First-principles data

Within DD-PBE0, H interstitial in amorphous In-Ga-O (In:Ga = 3:1) (180-atom model no. 8, EF = E_CBM, chemical potential from ½H2) (remark: a learned potential made the glass; the activation energy is too high, to judge by measurements) is found to have a sum of the lowest formation energy and the long-range migration barrier, charge +1 of 0.18 eV. Within LAK with a full core hole on r2SCAN geometries, the O atom (of those within 4 Å) whose 1s level changes most at an O vacancy (charge +2) in amorphous indium gallium zinc oxide with an atomic ratio of In:Ga:Zn = 1:4:1 (remark: such values missed their lab check; a learned potential made the glass; most sites include a lasting rearrangement of the glass) is found to have a mean O K-edge absorption centroid energy of the 5 O atoms bonded to 1 In and 2 Ga (window 528–548 eV, broadening 1 eV, energy scale calibrated to the measured peak of ZnO) of 538.60 eV, an O K-edge XAS centroid (528–548 eV, 1 eV broadening, calibrated to the measured ZnO peak, averaged over the 3 O sites bonded to 1 In, 1 Ga and 1 Zn) of 538.39 eV, an avg. O K-edge XAS ΔE_onset (34 sites, ref. same atom without defect) of -0.21 eV, an O K-edge XANES onset shift vs. the same atom without the defect (min of 34 sites) of -1.46 eV, a ΔE_onset (O K-edge XAS, same atom with defect minus without, max over 34 sites) of 0.51 eV and a 1σ(ΔE_onset) for O K-edge absorption over 34 sites of 0.49 eV. An F atom (bonded to Si of the surface; F-surface Si 1.58 Å; one of 2 alike) of the adsorbed product of the step WF5* → WF4* + F* (earlier: WF6 dissociates at its bond to F) on beta-Si3N4 (0001) (clean surface) (surface coverage 0.67 nm⁻²) was studied in r2SCAN ΔSCF on r2SCAN+rVV10 geometries (remark: its lab check passed, but had no case like this; the surface is metastable, as it has a lower form; the product may have lower forms), where its BE(F 1s) relative to E_vac of the surface prior to adsorption (single-line experimental calibration) equals 691.59 eV. Within ωB97M-V/SMD//B3LYP-D4 with no outer waters, the aqueous equilibrium [MoO2(C2H2O4)(C2O4)(OH)]⁻ + C2H2O4 ⇌ [MoO2(C2HO4)(C2H2O4)(C2O4)]⁻ + H2O (ligand, in any protonation state: oxalate) (remark: not checked against measurements, and ωB97M-V/SMD's mean absolute error on binding constants is 9.3 log units) is found to have a decimal logarithm of the equilibrium constant K at 25 °C of -2.5 and a standard reaction free energy ΔG° at 25 °C of 14.0 kJ mol⁻¹. Ca substituting for W in free-standing monolayer 2H-WS2 was studied in r2SCAN+rVV10 (remark: a lower bound, as the guest's own compounds aren't counted; not checked against measurements), where its formation energy in charge state 0, W-rich conditions, with Ca in equilibrium with fcc Ca equals 2.61 eV and its formation energy in charge state 0, S-rich conditions, with Ca in equilibrium with fcc Ca equals 0.06 eV. cyclo[C(CHC)CH(O)CHCHCH]* + * → cyclo[C(CHC)CH(O)CHCCH]* + H* over Rh(100) was studied in RPBE//rev-vdW-DF2, where its intrinsic activation energy of the surface step, from the adsorbed reactant equals 1.12 eV. I2 adsorbed on Si-terminated MnP-type RhSi(011) (axes b < a < c) precovered with 17.7 F per nm² (1.58 nm² cell) was studied in rev-vdW-DF2 (remark: the surface itself rearranges; an adsorbed state may be short-lived; only a state on top of the layer, and a chemisorbed one may have been missed; the layer has a lower arrangement that the search missed; may include a further rebuilding of the surface), where its I-I bond length of the adsorbed species equals 2.67 angstrom. Within RPBE, the •As(Ga2As) dangling bond near the Al2O3/GaAs(001) interface with As termination (1.2 Å into the GaAs from interface 1, the upper As-terminated (001) face of GaAs against Al2O3, total charge 0, reaction: among the atoms of As• + HCl, a step that breaks Cl-H and forms As-H) (remark: one path at one site in one model; a more direct path may be much lower; not checked against measurements) is found to have an activation energy of the forward reaction of 0.04 eV and a backward barrier of 1.55 eV. Within ωB97M-V//ωB97X-D3(BJ), the gas-phase adduct of MoO2F2 with H2O2 preceding protonolysis to MoO2(OOH)F and HF (in the singlet electronic state) (remark: not checked against measurements) is found to have a ΔH(298 K) relative to separated reactants of -45.6 kJ mol⁻¹. In2O3 (Ia-3) with I on 2.08% of the O sites (9.5×10²⁰ cm⁻³) (periodic array of neutral dopants, at the undoped r2SCAN lattice) was studied in r2SCAN (remark: the same calculation in HSE06 missed its lab check), where its spin–orbit coupling (SOC) correction to the optical mass for rigid-band filling of the pure host to the same electron density equals 0.0 %. Within r2SCAN-D4/SMD//B3LYP-D4, the aqueous oxidation of the Si-H bond of SiH(CH3)2-H (a cluster model of hydrogen-rich SiC or SiCO) by peracetic acid (concerted oxidation with 3 additional explicit waters, etchant concentration 1 mol L⁻¹) (remark: this method missed its lab check) is found to have a ΔG(separated reactants → reactant complex) at 25 °C of 22.5 kJ mol⁻¹, a G(TS) − G(separated reactants) at 25 °C for the step that forms Si–O and H–O, breaks Si–H and O–O and transfers 2 H of 72.8 kJ mol⁻¹ and a ΔG(separated reactants → product complex) at 25 °C of -409.2 kJ mol⁻¹. An O atom (bonded to 1 In, 1 Ga and 1 Zn at 1.89 to 2.07 Å) in amorphous indium gallium zinc oxide with an atomic ratio of In:Ga:Zn = 1:3:6 (defect-free, melt-quenched sample 5) was studied in LAK on r2SCAN geometries (remark: such values missed their lab check; a learned potential made the glass), where its C_Q (e²qQ/h) of ¹⁷O equals 3.61 MHz. V_Si near the SiO2/Si0.75Ge0.25(110) interface (Si0.75Ge0.25 pseudomorphic to Si) (6.5 Å from interface 2 toward the Si0.75Ge0.25 interior, site neighbours 2 Ge + 2 Si, Fermi level at the valence-band edge of Si0.75Ge0.25, relative to elemental Si) was studied in HSE06 (remark: one site in one model; not checked against measurements), where its formation energy for a defect charge of +2 equals 3.94 eV, its formation energy for a defect charge of +1 equals 3.57 eV, its formation energy for a defect charge of 0 equals 3.31 eV and its formation energy for a defect charge of -1 equals 3.91 eV. Within RPBE, the clean Ti-terminated TiN(111) surface with an adsorbed Nb_4 cluster (unreacted on the surface) (remark: the same calculation in r2SCAN+rVV10 missed its lab check; the slab's magnetism may be an artefact) is found to have an energy change on going from the flat-lying to the heaped or upright form of 1.36 eV. Within r2SCAN with semicore states, a Ga atom (bonded to 4 O at 1.81 to 1.86 Å) in amorphous indium gallium zinc oxide with an atomic ratio of In:Ga:Zn = 3:2:1 (defect-free, melt-quenched sample 7) (remark: such values missed their lab check; a learned potential made the glass; the sign means little, as η is near 1) is found to have a ⁷¹Ga quadrupolar coupling constant C_Q of -9.9 MHz. Within transition-state theory with Eckart tunneling on CCSD(T)//ωB97X-D3(BJ), the gas-phase protolysis AlH(CH3)2 + H2 → AlH2(CH3) + CH4 (remark: the same calculation in ωB97M-V missed its lab check on rates) is found to have a common logarithm of the high-pressure limiting rate coefficient in cm³ molecule⁻¹ s⁻¹ at 100 °C of -28.2, a common logarithm of the high-pressure limiting rate coefficient in cm³ molecule⁻¹ s⁻¹ at 200 °C of -24.9, a common logarithm of the high-pressure limiting rate coefficient in cm³ molecule⁻¹ s⁻¹ at 300 °C of -22.7 and a common logarithm of the high-pressure limiting rate coefficient in cm³ molecule⁻¹ s⁻¹ at 400 °C of -21.1. Within r2SCAN+rVV10, polar orthorhombic (Pca21) Hf0.5Zr0.5O2 with Ge on 3.12% of the cation sites and Ti on 3.12% of the cation sites (σ = 0, Hf15Zr15GeTiO64 SQS (one configuration), homogeneous P reversal through Pbcm, O anions traversing the metal planes) is found to have a volume per cation site (TS) of 32.38 Å³ and a calculated E_gap (at the transition state) of 3.56 eV. hydroxylated β-Ga2O3(010) (5.8 terminal + 5.8 bridging OH per nm²) with adsorbed MoCl5 (molecularly adsorbed at 0.73 per nm²) was studied in r2SCAN+rVV10 (remark: at best metastable, as a reacted form is lower in r2SCAN+rVV10; a bond of the surface opens), where its deformation energy of the substrate equals 3.57 eV, its E(adsorbate in adsorbed geometry) − E(relaxed free adsorbate) equals 1.52 eV, its adsorbate-surface interaction energy E_int at the adsorbed geometry equals -7.43 eV, its nonlocal dispersion component of E_ads equals -0.53 eV, its adsorption-induced change in zero-point energy equals 0.03 eV and its maximum adsorbate vibrational wavenumber (harmonic approximation) equals 401 1/cm. Within optB88-vdW//rev-vdW-DF2, atomic O adsorbed on Al/Rh-terminated RhAl(110) precovered with 5.9 Al(CH3) per nm² (1.01 nm² cell) (remark: the same calculation in rev-vdW-DF2 missed its lab check on clean surfaces; an adsorbed state may be short-lived) is found to have a formation energy with H2O(g) and H2(g) as reference states of 0.50 eV and a change in adsorbate binding energy from the clean surface (positive = weakened, negative = strengthened) of 1.23 eV. One impact of a neutral 5 eV Cl atom on bare Cu(111) (incident along the normal, on a line that passes 0.71 Å from Cu at the top and 1.90 Å from Cu at the top, slab at 0 K, depths below the host's highest atom, negative above it) was studied in r2SCAN molecular dynamics (remark: one trajectory, not a mean), where its projectile dNN (t = 70.9 fs) equals 2.33 angstrom, its projectile dNN (t = 87.8 fs) equals 2.67 angstrom, its projectile dNN (t = 166.3 fs) equals 2.14 angstrom, its projectile dNN (t = 261.7 fs) equals 2.04 angstrom, its projectile dNN (t = 382.4 fs) equals 2.07 angstrom and its projectile dNN (t = 495.4 fs) equals 2.33 angstrom. the reaction SiH3CH3* → CH3* + SiH3* on Si-terminated tetragonal MoSi2(112) precovered with 3.6 (Cp) per nm² (1.65 nm² of surface per periodic cell) was studied in r2SCAN+rVV10//rev-vdW-DF2 (remark: the same calculation in rev-vdW-DF2 missed its lab check on clean surfaces' barriers; the layer rearranges into a higher form than its reference, and a lower one may exist; the barrier may be too high, as the path starts above the reactants' lowest state; the search may have missed a lower arrangement of the layer), where its ETS − E(separately adsorbed products) equals 2.83 eV. the reaction Mo(CH2CHCH2)Cp(CO)2* + O* → Mo(CH2CHCH)Cp(CO)2* + OH* on Mo(110) precovered with 9.1 O per nm² (1.75 nm² of surface per periodic cell) was studied in harmonic transition-state theory on rev-vdW-DF2 (remark: this method missed its lab check on clean surfaces' barriers; the layer rearranges into a higher form than its reference, and a lower one may exist; may be too fast, as any rise to the separated fragments isn't counted), where its log10 of the forward rate constant in site⁻¹ s⁻¹ at 200 °C and unit coverages equals -3.5, its log10 of the forward rate constant in site⁻¹ s⁻¹ at 300 °C and unit coverages equals -0.7 and its log10 of the forward rate constant in site⁻¹ s⁻¹ at 400 °C and unit coverages equals 1.3. A Cl atom (bonded to Hf of the surface) of the adsorbed product of the step TiCl3* → TiCl2* + Cl* (earlier: TiCl4 dissociates at its bond to Cl) on bare monoclinic HfO2(-111) (coverage 0.76 per nm²) was studied in HSE06 ΔSCF on r2SCAN+rVV10 geometries (remark: not checked against measurements; the product may have lower forms), where its Cl 2p3/2 binding energy minus that of Cl bonded to Ti in gaseous TiCl4 equals -2.71 eV. Within PBEsol on rescaled r2SCAN geometries, cleavage fracture on (111) planes in cobalt aluminide [Pm-3m, no. 221] (for a stepped cleave in a cell measuring 3.99 by 6.91 Å) (remark: not checked against measurements) is found to have a relaxed W_sep (two-surface total, lowest-energy r2SCAN geometry found) of 5.78 J/m².